Simulation summary

chalcopyrite silver aluminum sulfide by GGA-PBE -> bulk modulus 64 GPa
Tl2ZnSiS4 (C2/m) by MACE-MPA-0 (machine-learned potential) -> bulk modulus 27 GPa
CoMnSb (I-4m2) by PET-OMat-S (machine-learned potential) (remark: not the ground state) -> bulk modulus 121 GPa
zinc-blende indium antimonide by GGA-PBEsol -> bulk modulus 43 GPa [expt.: bulk modulus 47 GPa (zincblende)]
half-Heusler TaRuSb by r²SCAN+SOC -> bulk modulus 191 GPa
titanium nitride (Fm-3m), lattice fixed to that of HfN by PET-OMAD-S (machine-learned potential) -> bulk modulus 120 GPa [expt.: unstrained TiN (cubic, Fm-3m): bulk modulus 325 GPa]
TaNbAl6 (Cmmm) by GGA-PBEsol -> bulk modulus 136 GPa
zinc-blende cadmium sulfide by LDA -> bulk modulus 69 GPa [expt.: CdS (wurtzite, P63mc): bulk modulus 62 GPa (298 K)]
indium (R-3m) by PET-OMAD-S (machine-learned potential) (remark: doubtful: it relaxed to a cell whose proportions differ from the given one's by over 8%) -> bulk modulus 41 GPa [expt.: In (I4/mmm): bulk modulus 41 GPa (298 K)]
Fe3Co2Pd (P-3m1) by SevenNet-0 (machine-learned potential) -> bulk modulus 144 GPa
zinc-blende tantalum carbide by GGA-PBEsol -> bulk modulus 238 GPa [expt.: TaC (Fm-3m): bulk modulus 330 GPa]
B2Te5 (I4/m) by RPBE -> bulk modulus 13 GPa
In2GaSb3 (I-4m2) by PET-MAD-S 1.6 (machine-learned potential) -> bulk modulus 44 GPa
IrCu (R-3m) by PET-OMAD-S (machine-learned potential) -> bulk modulus 259 GPa
La2ScHf (Pmm2) by PET-OMat-S (machine-learned potential) -> bulk modulus 41 GPa
Hf2Ti5N7 (Immm) by GFN1-xTB (tight binding) -> bulk modulus 215 GPa